## tetragonal Ni3GeS4 [I-42m, #121], Al_Ni center (site 1 of 2), 1/12 substitution
DFT-PBEsol results
lattice constant a: 5.081 Å
lattice constant c: 10.27 Å
mean distance from the doped site to its 4 nearest neighbours: 2.287 Å
change in volume per atom: 1.490 %

## tetragonal ordered Sn0.5Ge3.5C [I-4m2, #119], neutral Ge_C center, 50-atom cell, chemical potentials of the pure elements
DFT-r2SCAN results
defect formation energy: -2.74 eV

## tetragonal GaGe2Sb [I-42d, #122], neutral Sb_Ga center, 32-atom supercell
DFT-PBEsol results
density of states within about 0.4 eV of the Fermi level: 0.274 states/eV per atom

## monoclinic Ca2Bi2Te3SeBr2 [Cm, #8]
DFT-HSE06 results
computed band gap: 1.99 eV

## orthorhombic CaLaIr4AsP3 [Imm2, #44]
DFT-PBEsol results
density of states within about 0.4 eV of the Fermi level: 0.450 states/eV per atom

## tetragonal Ti2VGe2(101) [P4/mbm, #127], film thickness 9.3 Å
rev-vdW-DF2 results
work function: 3.97 eV

## tetragonal NpAsTe(100) [P4/nmm, #129], film thickness 4.1 Å
MACE-MPA-0 (machine-learned potential) results
surface energy: 0.56 J/m2

## Pb2CdSe2Te [P-3m1]
DFT-PBEsol results
remark: doubtful
static permittivity: 94.1

## Y2FeIrGa4 [Amm2]
DFT-r2SCAN results
remark: not the ground state
density of states within about 0.2 eV of the Fermi level: 0.514 states/eV per atom
spin polarisation near the Fermi level: -25.91 %
largest spin moment on one atom: 2.691 μB

## monoclinic potassium manganese chloride [P2_1/m, #11], neutral Mn_i center, 30-atom supercell
DFT-r2SCAN results
remark: not the ground state
computed widest gap near the Fermi level: 0.867 eV
computed gap between filled and empty levels: 0.654 eV

## hexagonal FePdNi6 [P-6m2, #187], neutral V_Ni center (site 2 of 2), 24-atom supercell
HISS results
largest spin moment on one atom: 3.392 μB

## BaLa2RuO6 [R-3]
DFT-HSE06 results
computed gap between filled and empty levels: 2.131 eV
largest spin moment on one atom: 1.629 μB

## Mg4AlSn [P4/mmm], Hg substituting for Al, 1 in 4
DFT (LDA) results
density of states within about 0.4 eV of the Fermi level: 0.337 states/eV per atom

## monoclinic La2Au2Cu3Pt [Cm, #8]
PET-MAD-S 1.6 (machine-learned potential) results
energy of formation: -0.54 eV/atom

## Ga3Al3As5Sb [Pm], neutral Al vacancy (site 2 of 3), 24-atom cell, from the pure elements
DFT-r2SCAN results
remark: doubtful
defect formation energy: 2.82 eV

## cubic MgRuNiAl [F-43m, #216]
DFT-PBEsol results
energy of formation: -0.34 eV/atom

## rhombohedral ordered W0.5Mo0.5 [R3, #146], neutral W_Mo center (14-fold site), 32-atom supercell
DFT (LDA) results
density of states within about 0.4 eV of the Fermi level: 0.552 states/eV per atom

## hexagonal YPd2Si(10-10) [P6_3/mmc, #194], film thickness 3.7 Å
HISS results
remark: doubtful: it includes the strain energy of another functional's geometry
surface energy: 1.73 J/m2

## tetragonal SrPt4Ga2(001) [P4_2/mnm, #136], film thickness 10.0 Å
optB88-vdW results
computed band gap: 0.00 eV

## BaAu4As2 [C2/m], (010) surface, 13.2 Å film
AM05 results
work function: 3.80 eV

## hexagonal potassium bismuthide(0001) [P6_3/mmc, #194], film thickness 5.4 Å
HISS+SOC results
computed smallest direct gap: 0.347 eV

## Sr2PbO4-type cadmium stannate, Cu_Sn center, 1/4 substitution
PBEsol+U results
remark: doubtful
net spin moment of the cell: 0.060 μB
largest spin moment on one atom: 0.026 μB

## zinc selenide, Mn_Zn center, 1/16 substitution
DFT-r2SCAN results
lattice constant a: 5.679 Å
mean distance from the doped site to its 4 nearest neighbours: 2.519 Å
change in volume per atom: 0.699 %

## tetragonal Ru2Ir3Zn [P4/mmm, #123]
vdW-DF results
computed band gap: 0.00 eV